Simulation summary

With r²SCAN on r²SCAN+rVV10 geometries, we obtain for an unsupported 8-cation-layer (101) slab cleaved from ferroelectric o-Hf0.5Zr0.5O2 (Pca21) (1:1 replacement of O with NH on both faces, 3 per face per 37 Å² cell, Hf and Zr occupying alternate planes, polar along c) (remark: not checked against measurements; includes the effect of the field from its faces' net charge; the bare film is only metastable; it may have no barrier to the lower form; only metastable) a reaction energy ΔE per replacement of O with NH on the pristine film, consuming NH3 and releasing H2O (negative if favourable) of 0.968 eV.